amorphous InGaZnO<sub>4</sub> with a low mass density of 5.24 g cm⁻³, Ga atom (bonded to 5 O; 3.92 Å from the defect) at interstitial H (charge -1; as H on metal; nearest metals Zn at 1.7 Å, Zn at 1.8 Å, In at 3.1 Å, In at 3.4 Å and Zn at 3.7 Å) by HSE06 on r²SCAN geometries (remark: such values missed their lab check; a learned potential made the glass; the structure isn't a minimum in HSE06; usually not the lowest form at this charge; includes a lasting rearrangement of the glass) → NQCC C_Q for Ga-71 -15.1 MHz